Calculated properties

| Crystal | Symmetry | System | Method | Softest optical mode frequency at q = 0 (negative if unstable) [cm-1] |
|---|---|---|---|---|
| Ga3As2Sb | Imm2 | (100) biaxial strain, ε = -1% | MACE-MPA-0+D3(BJ) (machine-learned potential) | 60.91 |
| LiTaO3 | P21/c | - | DFT (PBEsol) | 58.78 |
| Ba2ZrSnO6 | Fm-3m | - | DFT (PBEsol) | 34.80 |
| 2H-GaAs | - | -1.5% [11-20] uniaxial strain | PET-MAD-S 1.6 (machine-learned potential) | 64.47 |
| MoSn2 | P6222 | (0001) biaxial strain, ε = +1.6% | r2SCAN meta-GGA | 82.95 |
| ordered Ge0.75Si0.25 | C2/m | (001) biaxial strain, ε = -1% | GFN1-xTB (tight binding) | 48.80 |
| KGaSe2 | I-42d | - | DFT (PBE) | 43.44 |
| Pb2ZnF6 | I4/mmm | - | rVV10 | -47.07 |
| marcasite-type FeSe2 | Pnnm | (010) biaxial strain, ε = -1% | SevenNet-l3i5 (machine-learned potential) | 120.7 |
| ordered NaMg0.5Zn0.5 | P63/mmc | constrained to the Na2MgCd lattice | PET-MAD-S 1.6 (machine-learned potential) | 49.33 |
| TaS2 | - | sheet | r2SCAN meta-GGA | 223.3 |
| CsSnClI2 | Pmmm | - | revPBE | -111.2 |